First-principles data

| formula | symmetry | case | experiment | functional | remark | result |
|---|---|---|---|---|---|---|
| ScCo2NbO6 | #146 | - | - | DFT-r2SCAN | - | net magnetic moment 0.00 μB/atom |
| Li7Mg5Ni4Ag2 | #8 | (001)-plane biaxial strain: -1% | - | DFT-HSE06 | - | density of states within about 0.4 eV of the Fermi level 0.314 states/eV per atom |
| Ni3Co | #194 | - | Ni3Co (Fm-3m): saturation moment per atom = 0.9 μB (extrapolated to 0 K and infinite field, magnetic induction) | MS-B86bl | doubtful: the cells may be in different spin or electronic states, so their differences needn't come from the stated change | net magnetic moment 0.99 μB/atom |
| Pd3Pt2Ni3 | #160 | P = 4 GPa | - | DFT-PBEsol | - | density of states within about 0.2 eV of the Fermi level 1.547 states/eV per atom; spin polarisation near the Fermi level -54.15 %; largest spin moment on one atom 0.830 μB |
| C7H7N5O2S | #2 | P = 3 GPa | - | DFT (LDA) | - | calculated smallest direct gap 3.402 eV |
| VW2Pd12 | #87 | - | - | mBEEF | - | density of states within about 0.4 eV of the Fermi level 0.753 states/eV per atom |
| SrCa3Ir2Ag2N2 | #51 | - | - | OFR2 | doubtful: it includes the strain energy of another functional's geometry | energy relative to the Fmmm order -5.721 meV/atom |
| PbAg2GeO4 | #23 | - | - | DFT-r2SCAN | - | calculated smallest direct gap 1.507 eV |
| NaIn3P2Te2 | P-4m2 | - | - | DFT-r2SCAN | - | mean electron effective mass 0.12 m_e |
| Ni3AuS | #221 | - | - | DFT-r2SCAN | - | volume 13.8 Å³/atom |
| Mg2SSe | #59 | - | - | DFT-r2SCAN | - | lattice constant a 3.763 Å; lattice constant b 5.337 Å; lattice constant c 7.543 Å; density 3.500 g/cm³; mean distance to the nearest neighbour 2.620 Å |
| CaNaAuGeS4 | #5 | - | - | sX-LDA | - | calculated band gap 2.38 eV |
| WSe2 (tungsten diselenide) | #187 | applied [11-20]–[1-100] shear of +1.8% | - | rev-vdW-DF2 | doubtful | mean electron effective mass 0.51 m_e |
| K2TiFCl4 | #123 | - | - | DFT (LDA) | - | net magnetic moment 0.12 μB/atom |
| BaCuGa3 | #107 | (001)-plane biaxial strain: +2.4% | - | r²SCAN+rVV10 | - | density of states within about 0.2 eV of the Fermi level 0.416 states/eV per atom |
| TiPtIn | P63/mmc | - | - | DFT (LDA) | - | formation energy -0.62 eV/atom |
| C2Cl4N3P | #63 | P = 1 GPa | - | DFT (LDA) | doubtful | mean electron effective mass 2.54 m_e |
| Mo3PtS4Te4 | #10 | - | - | rev-vdW-DF2 | - | volume 24.9 Å³/atom |
| Ag6AsPO8 | #146 | (10-10)-plane biaxial strain: -1.5% | - | DFT-PBEsol | doubtful | hole mass (harmonic mean over directions) 2.586 m_e |
| Ta4Al2CN | #164 | - | - | DFT-r2SCAN | - | volume 14.0 Å³/atom |
| FeNi4Cu2 | #12 | - | - | DFT-r2SCAN | - | longitudinal speed of sound in a polycrystal 5.728 km/s; transverse speed of sound in a polycrystal 2.915 km/s; elastic Debye temperature 438.0 K |
| β-aluminum titanate | #63 | - | - | DFT (LDA) | - | mean electron effective mass 2.39 m_e |
| YSi2 | P6/mmm | - | - | DFT-r2SCAN | - | density of states within about 0.2 eV of the Fermi level 0.552 states/eV per atom; mean Fermi velocity 7.399 10⁵ m/s |
| Ba6SiGeO2 | #121 | -1.5% strain applied along the [110] axis | - | mBEEF | - | energy relative to the unstrained cell 1.718 meV/atom; uniaxial stress, positive in tension -0.911 GPa |